{"formula": "Ca2Ni2Zn", "sg": "Immm", "case": "neutral Ni vacancy, 40-atom cell", "xc": "vdW-DF2", "density of states within about 0.4 eV of the Fermi energy [states/eV per atom]": 0.547}
{"formula": "Cu3AgBi2O8", "sg": "P-1", "xc": "SevenNet-0 (machine-learned potential)", "mean atomic volume [Å³/atom]": 12.4}
{"formula": "Sc4BiAsSe2", "sg": "P2/m", "case": "P substituting for Se (site 2 of 2), 1 in 8", "xc": "DFT-LDA", "remark": "doubtful: it includes the strain energy of another functional's geometry", "substitution energy E_sub [eV]": -0.03}
{"formula": "Ti2Pd3Ag", "sg": "P4/mmm", "xc": "r2SCAN meta-GGA", "density of states within about 0.2 eV of the Fermi energy [states/eV per atom]": 1.004}
{"formula": "cubic ruthenium hydride RuH", "sg": "#225", "case": "(110) slab, 11.2 Å slab", "xc": "DFT-LDA", "remark": "doubtful: it includes the strain energy of another functional's geometry", "surface energy [J/m²]": 2.81}
{"formula": "cubic strontium nickel germanide Sr3Ni4Ge4", "sg": "#217", "case": "neutral Sr monovacancy (V_Sr), 33-atom cell, μ_i = μ_i(pure element)", "xc": "GGA-PBEsol", "formation energy [eV]": 2.09}
{"formula": "KFeAgF6", "sg": "C2", "case": "neutral F vacancy (site 3 of 3), 27-atom cell", "xc": "B3LYP", "remark": "doubtful: the cells may be in different spin or electronic states, so their differences needn't come from the stated change", "theoretical largest gap near E_F [eV]": 2.022, "theoretical HOMO-LUMO gap [eV]": 2.022, "net spin magnetization integrated over the cell [μ_B]": 15}
{"formula": "orthorhombic barium silicide BaSi", "sg": "#62", "case": "(010) slab, 6.1 Å slab", "xc": "MVS", "density of states within about 0.2 eV of the Fermi energy [states/eV per atom]": 1.017}